| Crystal | System | Functional | Remark | Initial-state O 1s binding-energy shift (relative to its element's mean in the defect-free film) [eV] | Initial-state O 1s binding-energy shift (relative to the same atom without the defect) [eV] |
|---|---|---|---|---|---|
| non-crystalline In–Ga–Zn oxide with [In]:[Ga]:[Zn] = 2:3:1 | O atom (bonded to 3 In and 1 Ga; 3.33 Å from the defect) at interstitial H (charge +1; as a hydroxyl; nearest metals Ga at 2.4 Å, Ga at 2.7 Å, In at 2.7 Å, Zn at 2.8 Å and Ga at 2.9 Å) | r²SCAN | not checked against measurements; a learned potential made the glass; without the cell's charged background, about 0.2 eV higher per unit of positive charge; with the core hole its sign may differ | 0.35 | 0.02 |
| non-crystalline InGaZnO$_{4}$ | O atom (bonded to 2 In and 1 Ga; 2.97 Å from the defect) at interstitial H (charge -1; as H on metal; nearest metals Ga at 1.6 Å, Zn at 2.0 Å, Ga at 2.8 Å, In at 3.0 Å and Ga at 3.3 Å) | r²SCAN | not checked against measurements; a learned potential made the glass; usually not the lowest form at this charge; includes a lasting rearrangement of the glass; without the cell's charged background, about 0.2 eV higher per unit of positive charge; with the core hole its sign may differ | -0.06 | -0.06 |